We ran evGW0 on Sn₃GeO₈ [Immm] and found that its theoretical band gap is 3.6 eV.
We ran DD-RSH-CAM with spin-orbit coupling on CaGe₄O₉ [P321] and found that its theoretical band gap is 7.2 eV.
We ran r2SCAN+rVV10 on InSb₂Se₄ [R3̄m] and found that its theoretical band gap is 0.0 eV.
We ran HSE06 on Ba₂PI [R3̄m] and found that its theoretical band gap is 2.0 eV.
When Nb₇TaLi₈O₂₄ [R3] is calculated with HSE06, the theoretical band gap is 5.0 eV.
We ran evGW0 on GaCd₂AgSe₄ [Cm] and found that its theoretical band gap is 0.6 eV. In the lab, GaCd2AgSe4 (phase not stated) shows a band gap of 1.7 eV (293 K, approximate value).
When Hf₄PdCa₂₃O₃₂ [Cmmm] is calculated with HSE06, the theoretical band gap is 3.1 eV.
When B2 AuMg is calculated with r2SCAN, the theoretical band gap is 0.0 eV.